Simulation summary

| Crystal | Space group | Functional | Result |
|---|---|---|---|
| TlCuF2 | #11 | r²SCAN+rVV10 | m_e* (DOS) 1.8 m_e; N_c at 300 K 6.1e+19 per cm³; gap to the next-higher conduction band 0.52 eV; m_h 5.0 m_e; hole density-of-states effective mass 14 m_e; effective density of states in the valence band at 300 K 1.3e+21 per cm³ |
| Cs2NaLaCl6 | C2/m | r²SCAN+rVV10 | m_e* (DOS) 34 m_e; N_c at 300 K 4.9e+21 per cm³; gap to the next-higher conduction band 0.07 eV; m_h 3.1 m_e; hole density-of-states effective mass 9.5 m_e; effective density of states in the valence band at 300 K 7.3e+20 per cm³ |
| NH4B6PO10(OH)4·H2O | #2 | r²SCAN+rVV10 | C44 26.9 GPa; C55 22.5 GPa; C66 18.4 GPa; C14 -8.5 GPa; C15 10.3 GPa; C16 -10.7 GPa |
| Ce2PoO2 | #139 | r2SCAN | abs(m_spin) on Ce (SOC) 0.91 μ_B; total spin moment (SOC included) 1.98 μB per formula unit |
| Sr4BiAsI2 | #10 | HSE06 | calculated minimum vertical gap between the valence and conduction bands 1.51 eV; calculated band gap with SOC 1.17 eV; calculated lowest direct bandgap including spin-orbit interaction 1.17 eV |
| HgCr2O7 | #145 | HSE06 | calculated band gap E_g 3.2 eV |
| PdRuCl6 | #12 | r²SCAN+rVV10 | paramagnetic Curie–Weiss temperature -40 K |
| CeMg | #123 | r2SCAN | real part of the relative permittivity at 633 nm -3.2; imaginary relative permittivity (2nk) at 633 nm 16 |
| La3AuSnSe7 | #173 | r²SCAN+rVV10 | zz component of the La electric-field-gradient tensor in its principal axis system 6.63 ×10²¹ V/m²; asymmetry parameter η of the La EFG tensor 0.99; absolute value of eQV_zz/h at the lanthanum nucleus 33.0 MHz; highest pure quadrupole resonance frequency of lanthanum 6.33 MHz; zz component of the Sn electric-field-gradient tensor in its principal axis system -3.24 ×10²¹ V/m²; asymmetry parameter η of the Sn EFG tensor 0.00 |
| LaSCl | #129 | r²SCAN+rVV10 | formation energy from the elements -2.7 eV atom⁻¹ |
| SrAgGa6 | #123 | r2SCAN | electronic density of states at the Fermi level N(E_F) 0.26 per eV per atom |
| Zr3MoRh2 | #164 | r2SCAN | ρλ figure of merit along the worst transport axis 20.4 ×10⁻¹⁶ Ω m² |